DFT results

TiSO5 (space group Pnma) was studied in DFT-PBEsol, where its longest distance from S to its first shell of neighbours equals 1.482 Å.

monoclinic Nb2S7Sr3 (space group C2/m) (0.5 GPa) was studied in DFT-PBEsol, where its longest distance from S to its first shell of neighbours equals 2.459 Å and its change in volume equals -0.622 %.

Within DFT-PBE, orthorhombic S3Sr2Zn (space group Pnma) ((001) in-plane biaxial strain of -2.4%) is found to have a longest distance from S to its first shell of neighbours of 2.386 Å and a strain normal to the (001) plane of 2.112 %.

monoclinic Ge4STe3 (space group Pm) ((010) in-plane biaxial strain of +1.5%) was studied in r2SCAN+rVV10, where its longest distance from S to its first shell of neighbours equals 2.544 Å and its strain normal to the (010) plane equals -0.712 %.